DFT results

| Compound | Symmetry | Case | Functional | Remark | Result |
|---|---|---|---|---|---|
| zinc blende boron phosphide | F-43m | substitutional Sb impurity at the B site, net charge +1, 1 unpaired e⁻, 1E20 defects/cc, free-carrier scattering omitted | r2SCAN + T-matrix and Boltzmann transport | this method missed its lab check on dopants that give free carriers; leaves out scattering by the defect's spin or reorientation | lattice thermal conductivity at 200 K 179 W/(m K); lattice thermal conductivity at 400 K 108 W/(m K); lattice thermal conductivity at 600 K 83.1 W/(m K) |
| CH2C(CH)N adsorbed on Ni/Si-terminated NiSi(010) (axes b < a < c) | - | - | optB88-vdW//rev-vdW-DF2 | the same calculation in rev-vdW-DF2 missed its lab check | formation energy (against CH4(g), NH3(g) and H2(g)) 3.14 eV |
| F at the symmetric Σ17 [001] tilt grain boundary with (530) boundary plane in bcc Mo | - | solute coverage of one atom per 0.87 nm² | r2SCAN | not checked against measurements | free-surface segregation energy from a substitutional site in bulk Mo (negative if bound) (solute at its most stable site on either fracture surface) -5.65 eV |
| hexagonal Nb3AsTe3 | P6_3/m | r2SCAN-relaxed structure | r2SCAN+SOC + Boltzmann transport with a constant relaxation time | the same calculation in r2SCAN missed its lab check on Hall coefficients for a constant mean free path; so anisotropic that a polycrystal's value can lie far from the mean | ordinary weak-field Hall coefficient at 295 K (negative if electron-like) (field along a) -29.7 ×10⁻¹⁰ m³/C; ordinary weak-field Hall coefficient at 295 K (negative if electron-like) (field along c) -19.4 ×10⁻¹⁰ m³/C; ordinary weak-field Hall coefficient at 295 K (negative if electron-like) (averaged over directions) -26.3 ×10⁻¹⁰ m³/C |
| electron-induced loss of a singly charged fluorine cation from gas-phase AlF2Br leaving neutral AlFBr and 2 free electrons | - | - | CCSD(T)//ωB97X-D3(BJ) | not checked against measurements | thermochemical threshold energy at 0 K 23.98 eV |
| wurtzite GaN containing 4.17 at.% neodymium relative to total cations | - | zero stress, one Ga46Nd2N48 special quasirandom structure (SQS) | HSE06 | not checked against measurements | static permittivity perpendicular to c (at fixed strain) 9.73; static permittivity along c (at fixed strain) 10.86 |
| MoO2* on the Mo/N-terminated β-Mo2N(001) surface | - | - | optB88-vdW//rev-vdW-DF2 | the same calculation in rev-vdW-DF2 missed its lab check | adsorption energy (negative if bound) -6.26 eV; formation energy (against Mo(s), H2O(g) and H2(g)) -2.28 eV |
| reaction of AlCl3 with HCOOH to form Al(HCOO)Cl2 and HCl in the gas phase | - | - | r2SCAN-D4//ωB97X-D3(BJ) | - | reaction enthalpy at 298 K -55.6 kJ/mol |
| gas-phase DI channel e⁻ + PH2(NCO) → 2e⁻ + PH(NCO)⁺ + H | - | - | CCSD(T)//ωB97X-D3(BJ) | not checked against measurements | thermochemical threshold energy at 0 K 11.75 eV |
| decomposition of the HCl adsorbate to Cl and H adatoms on mixed Al/Co-terminated CoAl(110) | - | - | r2SCAN+rVV10//rev-vdW-DF2 | not checked against measurements; the slab's lower magnetic state isn't used | reaction energy (each species adsorbed separately) -2.31 eV |
| β-Ga2O3 | C2/m | vacancy of O, charge +1, spin 1/2, on the O site with 3 Ga at a mean 1.91 Å, about Cs symmetry | HSE06 | this charge is never the stable one | net spin on all the Ga atoms 0.64 electrons; net spin on all the O atoms 0.36 electrons |
| F* on clean NiAl(110) | - | 1.08/nm² coverage | vdW-DF2 | - | shortest bond from adsorbate F to surface Al 1.70 Å |
| amorphous SiO2 surface with an OH density of 4.1 nm⁻² | - | reaction [CH3O3S]* + Hf(NMe2)4 → NMe2* + [CH3O3S]Hf(NMe2)3 (Hf(NMe2)4 = tetrakis(dimethylamido)hafnium) at a full inhibitor layer of methanesulfonic acid (bound by MeSO3H + OH* → CH3SO3* + H2O; 3.4 per nm²), 1.45 nm² slab cell, gas phase at 10 Pa | transition-state theory on optB88-vdW//r2SCAN+rVV10 | not checked against measurements; an unconfirmed saddle; one patch of a glass that a learned potential made; the separated products may be too high; the slab has a lower form; with estimated vibrations | log10 of the net rate per site in s⁻¹, ignoring competing reactions (150 °C) -2.6; log10 of the net rate per site in s⁻¹, ignoring competing reactions (250 °C) -3.2; log10 of the net rate per site in s⁻¹, ignoring competing reactions (350 °C) -3.5 |
| bixbyite indium oxide | - | substitutional Cu impurity at the In site, charge +1, spin 3/2, on the In site with 6 O at a mean 2.18 Å, about C1 symmetry, nucleus: O with 1 Cu at 2.07 Å and 3 In at 2.18 to 2.26 Å, 2.07 Å from the atom with the most spin | HSE06 | the ground state is unsure | isotropic ¹⁷O hyperfine coupling a -17.3 MHz; axial ¹⁷O hyperfine coupling b (A∥ = a + 2b) -8.16 MHz; quadrupole coupling eQVzz/h of ¹⁷O 3.86 MHz; field-gradient asymmetry η 0.47; net spin on the atom (in its Voronoi cell) 0.225 electrons; net s spin on the atom (in its PAW sphere) 0.008 electrons |
| gallium nitride | - | substitutional Mg impurity at the Ga site adjacent to the H interstitial, charge 0, Cs symmetry, atom: the defect's H, with 1 N as neighbours | r2SCAN | - | single-atom (Einstein) wavenumber (stiffest axis, with all other atoms held) 3207 cm-1; single-atom (Einstein) wavenumber (middle axis, with all other atoms held) 1008 cm-1; single-atom (Einstein) wavenumber (softest axis, with all other atoms held) 980 cm-1 |
| GeCl4 + SiHCl3 → GeCl3SiCl3 + HCl (silylation, gas phase) | - | - | ωB97M-V//ωB97X-D3(BJ) | - | Eckart tunneling factor at the highest transition state (100 °C) 2.9; Eckart tunneling factor at the highest transition state (200 °C) 1.8; Eckart tunneling factor at the highest transition state (300 °C) 1.5; Eckart tunneling factor at the highest transition state (400 °C) 1.3 |
| elementary step CH3C(C)C(CH3)CHO* + O* → CH3C(C)C(CH3)CO* + OH* on Ru(10-15) | - | - | r2SCAN+rVV10//rev-vdW-DF2 | the same calculation in rev-vdW-DF2 missed its lab check | activation barrier from the separately adsorbed reactants 1.99 eV |
| bare Mo(110) versus AlN(0001), with NH2 on three in four of the top Al atoms and NH3 on the rest | - | initial uptake of MoO2Cl2 after the inhibitor 3-hexyne (100 Pa; a full layer wherever it stays), precursor at 10 Pa | transition-state theory on r2SCAN+rVV10 (no better than guessing on published processes) | this method missed its lab check on sticking probabilities; first steps on ideal surfaces, not a film's selectivity; the limits are for a further step that takes 1 s or no time; this approach missed its lab check on selectivity; uptake on AlN is rough; uptake on Mo(110) is rough | lower limit of log10 of the uptake rate on Mo(110) over that on AlN (250 °C) -1.1; lower limit of log10 of the uptake rate on Mo(110) over that on AlN (400 °C) -0.6; lower limit of log10 of the uptake rate on Mo(110) over that on AlN (550 °C) -0.3; upper limit of log10 of the uptake rate on Mo(110) over that on AlN (250 °C) 2.2; upper limit of log10 of the uptake rate on Mo(110) over that on AlN (400 °C) 1.9; upper limit of log10 of the uptake rate on Mo(110) over that on AlN (550 °C) 1.8 |
| HfO2(-111) (monoclinic, hydroxylated, 2.3 terminal OH nm⁻² + 2.3 bridging OH nm⁻²) | - | C atom (bonded to 3 H and C; one of 2 alike) of intact adsorbed tricarbonyl(2,3-dimethylbutadiene)ruthenium, adsorption density 0.76 nm⁻² | HSE06 ΔSCF on r2SCAN+rVV10 geometries | not checked against measurements | core-level C 1s binding-energy shift (relative to C bonded to 3 H and C in gaseous Ru(dmbd)(CO)3) -0.61 eV |
| silicon | - | substitutional C adjacent to substitutional N, charge 0, C3v symmetry, local vibrational mode: the 2nd highest of 2, 2-fold degenerate | PBEsol at r2SCAN's lattice | - | harmonic wavenumber (64-site cell, one k-point) 674 cm-1 |
| twin boundary on (31-43) in hcp Re | - | - | PBEsol | the same calculation in r2SCAN missed its lab check | grain boundary energy 1.808 J/m² |
| Si0.5Ge0.5(100)(2×1) with two H per dimer (one on each atom) | - | etch step (*Ge)(*Si)SiF2 + HF(g) → (*Ge)SiF3 + *SiH (HF breaking the Si-Si back bond; once the site has reacted with 1 HF), at the Si that starts bonded to F at 1.60, F at 1.61, Si at 2.35 and Ge at 2.39 Å, whose 2.35 Å bond breaks, 1.22 nm² cell | r2SCAN+rVV10 | one random arrangement of the alloy | change in the cell's outward dipole (at the transition state, from the surface before the step) -0.08 e Å; Hirshfeld charge of the reacting F atom (at the transition state) -0.10 e; Hirshfeld charge of the reacting H atom (at the transition state) 0.06 e; change in the cell's outward dipole (with the products adsorbed, from the surface before the step) -0.07 e Å |
| amorphous Si3N4 film surface with NH2 and NH site densities of 4.3 and 4.3 nm⁻², respectively | - | reaction Mo(CO)6 → MoC6O6(NH2)* (in which the surface's Si-N bond parts, with what it took from the surface in brackets) at a full inhibitor layer of 1,2,4-triazole (bound by triazole + NH2* → C2H2N3* + NH3; 3.4 per nm²), A = 1.16 nm² per cell | ωB97M-V//r2SCAN+rVV10 | not checked against measurements; its edge-sharing tetrahedra may be unusually reactive; one patch of a glass that a learned potential made; the slab has a lower form | transition-state energy (relative to the separated reactants) 1.41 eV; activation barrier (from the adsorbed state) 2.16 eV; shift of the transition-state energy by the inhibitor (inhibited less uninhibited surface, each at its best site) 0.25 eV; reaction energy (from the separated reactants to the adsorbed products) -0.24 eV |
| the aqueous oxidation of the Si-As bond of SiH2(OH)-AsH2 (a cluster model of arsenic-doped silicon) by peracetic acid | - | 3 further explicit waters, etchant at 1 mol/L, multistep oxidation | ωB97M-V/SMD//B3LYP-D4 | this method missed its lab check | electronic energy of the reactant complex relative to the separated reactants -34.0 kJ/mol; electronic energy of the first transition state relative to the separated reactants (As-O forms and O-O breaks) 43.8 kJ/mol; electronic energy of the first intermediate relative to the separated reactants (with the bond whole after the oxidant has split) -291.0 kJ/mol; electronic energy of the second transition state relative to the separated reactants (Si-O forms) -278.9 kJ/mol; electronic energy of the second intermediate relative to the separated reactants (adduct after the oxidant has split) -317.4 kJ/mol; electronic energy of the third transition state relative to the separated reactants (Si-As breaks) -293.9 kJ/mol |
| Au solute atom at the [001] symmetric tilt Σ5 (210) grain boundary in face-centred cubic Cu | - | solute coverage of one atom per 0.86 nm² | r2SCAN | not checked against measurements | free-surface segregation energy from a substitutional site in bulk Cu (negative if bound) (solute at its most stable site on either fracture surface) -0.69 eV |
| bare Cu2O(111) | - | ordered monolayer of the thiol C8H18S (R-SH → RS* + H*, R = octyl, H* on a surface anion), 4.84 molecules per nm², 3 per cell | rev-vdW-DF2 | not checked against measurements; a non-stoichiometric surface may be more stable; the molecules pull a cation off the surface, and may etch it | reaction energy per molecule (from the uncoated surface and the gas, negative if favourable) -2.26 eV; reaction energy per area (from the uncoated surface and the gas, negative if favourable) -10.9 eV/nm² |
| 4H-silicon carbide | - | substitutional Cu impurity at the Si site, at the 2b Wyckoff position, CN = 4 (C), d_avg = 1.89 Å, growth conditions most favourable for incorporation, Δμ(Cu) = 0 eV, Δμ(Si) = -0.59 eV, zero = pure element | r2SCAN with HSE06 band edges | an unsure finite-size correction; not checked against measurements | formation energy with Fermi level at valence band top (charge -3) 11.09 eV |
| rhombohedral indium gallium zinc oxide | R3m | substitutional La impurity at the In site, ordered cell, neutral defect | PBEsol | its small supercell probably lowers the symmetry | distance from La to O (the 4 nearest O) 2.37 Å; stretching force constant between La and O (the 4 nearest O) 4.2 eV/Å²; distance from La to O (the 5th to 6th nearest O) 2.38 Å; stretching force constant between La and O (the 5th to 6th nearest O) 4.0 eV/Å² |
| hexagonal indium nitride | P6_3mc | Ti substituting for In at the I2 intrinsic stacking fault on (0001), net charge +1 e | HSE06 on r2SCAN geometries | not checked against measurements | segregation energy (on the site nearest the fault plane, negative if bound, from the side of the polar fault on which the guest's energy is lower) 0.143 eV; segregation energy (on the lowest site near the fault, negative if bound, from the side of the polar fault on which the guest's energy is lower) -0.003 eV |
| W(110) (clean surface) | - | tetrakis(dimethylamido)molybdenum adsorbed on a full inhibitor layer of acetylacetone (enol) (bound by Hacac → C5H7O2* + ½ H2; 2.7 per nm²), 1.48 nm² slab cell, gas phase at 10 Pa | transition-state theory on optB88-vdW//r2SCAN+rVV10 | not checked against measurements; with estimated vibrations | log10 of the equilibrium fractional coverage by the intact molecule, ignoring reactions (250 °C) -7.0 |
| the gas-phase ligand exchange ZnCl2 + SiH2Cl2 → ZnHCl + SiHCl3 | - | - | r2SCAN-D4//ωB97X-D3(BJ) | not checked against measurements | activation enthalpy at 298 K (from separated reactants, singlet path) 72.1 kJ/mol |
| clean TiN(100) | - | reaction MoCl5 → MoCl4* + Cl* at a full inhibitor layer of ethanol (bound by EtOH → C2H5O* + ½ H2; 6.7 per nm²), 1.78 nm² slab cell, gas phase at 10 Pa | transition-state theory on optB88-vdW//r2SCAN+rVV10 | not checked against measurements; a product has no bond to the surface, and might desorb; an unconfirmed saddle; each molecule is taken to wait as the bound ion; the adsorbed precursor is ionized, so this holds only at about one per cell; the product can fall back, so it assumes a further step that takes 1 s; with estimated vibrations | log10 of the net rate per site in s⁻¹, ignoring competing reactions (250 °C) -2.8; log10 of the net rate per site in s⁻¹, ignoring competing reactions (400 °C) -5.2; log10 of the net rate per site in s⁻¹, ignoring competing reactions (550 °C) -7.0 |